DFT results

Within r²SCAN, Hf8Ga4N in P4/mmm is found to have a net magnetization of 0.00 μB/atom.
Zr2OsZn in Fm-3m was studied in r²SCAN, where its net magnetization equals 0.00 μB/atom.
Within r2SCAN+rVV10, La5Si3Br in P63/mcm is found to have a net magnetization of 0.22 μB/atom.
Within r²SCAN, Ca4PtPb3 in P4/mmm is found to have a net magnetization of 0.00 μB/atom.
La13P12Br3 in I4/m was studied in r2SCAN+rVV10, where its net magnetization equals 0.00 μB/atom.
Mn3Fe2B2 in I41/amd was studied in r²SCAN, where its net magnetization equals 0.00 μB/atom.
Within r²SCAN, Ni4Zn3Al6Si in P63/mmc is found to have a net magnetization of 0.00 μB/atom.
Within r²SCAN, CrB-type HfAl is found to have a net magnetization of 0.00 μB/atom.
Within r²SCAN, ZnSiTeO6 in P312 is found to have a net magnetization of 0.00 μB/atom.
Within r²SCAN, Sc2O3 in R-3c is found to have a net magnetization of 0.00 μB/atom.
Within r²SCAN, FeB-type TiSi is found to have a net magnetization of 0.00 μB/atom.
ordered Hf0.2Ti0.8C in I4/mmm was studied in r²SCAN, where its net magnetization equals 0.00 μB/atom.